Q: What does GGA-PBE give for InBP2 in R3m (-2.4% biaxial strain in the (0001) plane)?
A: The a-axis lattice constant is 3.593 Å, the c lattice constant is 19.13 Å, the ρ is 4.368 g/cm³, the mean nearest-neighbor separation is 2.123 Å, the minimum first-shell distance around P is 1.944 Å and the maximum distance from P to its first-shell neighbors is 2.160 Å.

Q: What does GGA-PBEsol give for InCu<sub>7</sub>O<sub>4</sub> in P2/m (-1% uniaxial strain along [001])?
A: The a-axis lattice constant is 4.325 Å, the unit-cell parameter b is 5.781 Å, the c lattice constant is 6.763 Å, the ρ is 6.232 g/cm³, the mean nearest-neighbor separation is 1.887 Å and the minimum first-shell distance around Cu is 1.829 Å.

Q: What does LAK give for TlBiSe<sub>2</sub> in R-3m (at 6 GPa)?
A: The hole effective mass m<sub>h</sub>* harmonically averaged over directions is 0.151 m₀.

As measured, unstrained ZnS (2H, P63mc) has a band gap of 3.91 eV (2 K, gap at Gamma).
Task: estimate the HSE06@PBE result for hexagonal ZnS (+0.5% uniaxial strain along [0001]).
Answer: calculated bandgap energy 3.18 eV